KIn5I6 (C2/m); r2SCAN+rVV10; Vzz(K): 0.014 ×10²¹ V/m²; EFG asymmetry parameter η at the K site: 0.50; K quadrupolar coupling magnitude: 0.020 MHz; frequency of the uppermost K NQR line: 0.010 MHz
Ag3InGa9 (C2/m); r2SCAN; Vzz(In): 6.58 ×10²¹ V/m²; EFG asymmetry parameter η at the In site: 0.86; In quadrupolar coupling magnitude: 123 MHz; frequency of the uppermost In NQR line: 19.2 MHz
Ti2PtAuAl2 (P-6m2); r2SCAN; Vzz(Ti): -5.64 ×10²¹ V/m²; EFG asymmetry parameter η at the Ti site: 0.00; Ti quadrupolar coupling magnitude: 33.7 MHz; frequency of the uppermost Ti NQR line: 7.21 MHz
C22H34CoN2O20Zn (P-1); r2SCAN+U+rVV10; Vzz(N): -3.00 ×10²¹ V/m²; EFG asymmetry parameter η at the N site: 0.90; N quadrupolar coupling magnitude: 1.48 MHz; frequency of the uppermost N NQR line: 1.44 MHz; Vzz(Zn): -1.38 ×10²¹ V/m²; EFG asymmetry parameter η at the Zn site: 0.94